First-principles data

MnC6O2N6H8 [C2/m]
functional: r2SCAN+rVV10
mean spins with what they induce (Mn): 5 μB

Ag2AlSr [R-3m, #166]
functional: r2SCAN meta-GGA
states at the Fermi level: 0.48 per eV per atom

CoGa3Sc [Pm-3m, #221]
functional: r2SCAN meta-GGA
shear modulus: 63.2 GPa
Young's modulus: 158 GPa
Poisson ratio: 0.25
density: 6.91 g/cm³
hydrostatic bulk modulus: 107 GPa
universal anisotropy index: 0.45

AsBiHf2 [R3m, #160]
functional: r2SCAN meta-GGA
electrons per atom (filled shells, As 4s): 1.4
band centre from the Fermi level (filled shells, As 4s): -12.57 eV
electrons per atom (filled shells, As 4p): 3.7
band centre from the Fermi level (filled shells, As 4p): -4.69 eV

CrK2N4V [I-4, #82]
functional: r2SCAN meta-GGA
magnetisation: 0.092 T
spin polarisation at Fermi level: 100 %

La2Rh2In3 [C2/m]
functional: r2SCAN meta-GGA
elastic constant (C46): -7.1 GPa

Ca3HfNb3N8 [R-3m]
functional: r2SCAN meta-GGA
quadrupole coupling size (Hf): 416 MHz
highest NQR line (Hf): 89.1 MHz
field gradient Vzz (Nb): 5.45 ×10²¹ V/m²
field gradient's asymmetry (Nb): 0.21
quadrupole coupling size (Nb): 42.1 MHz
highest NQR line (Nb): 7.00 MHz

Cl5CsCuMn [C2/c, #15]
functional: r2SCAN+U+rVV10
mean Bader charge (Cs): 0.87 e
mean Bader charge (Cu): 0.98 e
mean Bader charge (Mn): 1.49 e
mean Bader charge (Cl): -0.67 e

C12H7BrN2O2S [P-1, #2]
functional: r2SCAN+rVV10
gap slope with pressure: -70.4 meV/GPa
calculated gap slope with log volume: 0.90 eV
calculated least direct gap slope with log volume: 0.94 eV
hydrostatic bulk modulus: 12.8 GPa

IrTi2Zn [P4/mmm, #123]
functional: r2SCAN meta-GGA
shear modulus: 55.9 GPa
Young's modulus: 152 GPa
Poisson ratio: 0.36
density: 9.78 g/cm³
hydrostatic bulk modulus: 180 GPa
universal anisotropy index: 4.1

Cl10PU [P-1, #2]
functional: r2SCAN+rVV10
nearest neighbours (P–Cl): 1.94 Å
nearest neighbours (U–Cl): 2.51 Å

Sc3Te4 [Pbam]
functional: r2SCAN+rVV10
states at the Fermi level: 0.35 per eV per atom